DFT results

crystal, space group, system, functional, result, experiment
HfSiO4, I41/amd, "Sn substituting for Hf, 1 in 6", GGA-PBEsol, calculated widest gap near the Fermi level 3.282 eV; calculated gap between filled and empty levels 3.282 eV, undoped HfSiO4 (amorphous): band gap 6.0 eV
Fe3Al2B2, "Cmmm, No. 65", "(110) face, slab thickness = 8.5 Å", r²SCAN, net magnetic moment 0.68 μB per atom, -
TaMn2Cr3, "Amm2, No. 38", -, HSE06, calculated band gap 0.00 eV, -
SnGe5C2, P1, -, optB88-vdW, density of states within about 0.4 eV of the Fermi level 0.047 states/eV per atom, -
InAl5N4P2, "Cm, No. 8", "Ge_Al center (site 3 of 5), 1/15 substitution", BEEF-vdW, density of states within about 0.4 eV of the Fermi level 0.062 states/eV per atom, -
TaRh2Al, "P4/mmm, No. 123", "(110) face, slab thickness = 6.1 Å", r2SCAN+SOC, work function 4.66 eV, -
SrPtGa, P-6m2, -, HSE06, calculated band gap 0.00 eV, -
CoPt3, "Pm-3m, No. 221", "Zn_Co center, 1/8 substitution", r²SCAN, lattice constant a 3.873 Å; mean distance from the doped site to its 12 nearest neighbours 2.751 Å; change in volume per atom 0.228 %, -